TASK on r2SCAN geometries gives O-site-doped InGaZnO<sub>4</sub> (R3m, Se/(Se + O) = 1.56 at.%, N_Se = 7.7×10²⁰ cm⁻³) (crystal with Ga and Zn in separate layers, periodic array of neutral dopants, site beside 1 Ga and 3 Zn, at the undoped r2SCAN lattice, site symmetry 3m, no spin-orbit coupling) (remark: not checked against measurements; another form is close in energy, and other methods may prefer it; the valence band edge is ill-defined) a computed mean energy of the Se p level in the gap above the valence band edge of 0.31 eV, a computed Se p gap-state band bottom, measured from the valence-band maximum of 0.14 eV, a computed E<sub>top</sub> − E<sub>VBM</sub> of the Se p level in the gap of 0.43 eV, an occupancy f of the Se-p gap level of 100 % and a share on Se of the Se p level in the gap of 32 %.
r2SCAN on HSE06 geometries gives Ga on Si's site next to interstitial H in zinc-blende SiGe (F-43m) (an ordered alloy, charge -1, spin 1/2, about Cs symmetry, nucleus: Ge with 1 H at 1.72 Å, 2 Si at 2.36 Å and 1 Ga at 2.40 Å, 3.29 Å from the atom with the most spin) (remark: this charge is never the stable one; probably depends on the cell's size; the isotropic part lacks core polarization) a ⁷³Ge isotropic HF parameter a of -24.7 MHz and a ⁷³Ge anisotropic hf coupling A<sub>aniso</sub> (A∥ = A<sub>iso</sub> + 2A_aniso) of -8.88 MHz.
DD-r2SCAN gives O<sub>N</sub>-C<sub>B</sub> in c-BN (in its lowest form at each charge) (remark: not checked against measurements) a lowest of the three principal elastic dipole components, charge +1, Fermi level pinned to the VBM (positive = lattice dilation) of -5.2 eV, a middle eigenvalue of the elastic dipole tensor, charge state +1, E<sub>F</sub> at the valence band maximum (positive for lattice expansion) of -5.2 eV and an elastic dipole tensor, max. principal value (q = +1, E<sub>F</sub> at VBM, > 0 for expansion) of 19.1 eV.
r2SCAN+rVV10 gives a surface Ta atom (bonded to 10 Ta, and to Cl of the adsorbate; 0.1 Å above the adsorbate-free surface's top heavy atom; one of 9 alike) beside the adsorbed product of the step WCl4* → WCl3* + Cl* (earlier: WCl5 dissociates at its bond to Cl) on clean Ta(110) surface (coverage 0.81 per nm²) (remark: the product may have lower forms) a shortest Ta–Ta bond length of 2.75 Å, a d<sub>max</sub>(Ta–Ta) of 3.49 Å and a length of the Ta-Cl bond to the adsorbed species of 2.53 Å.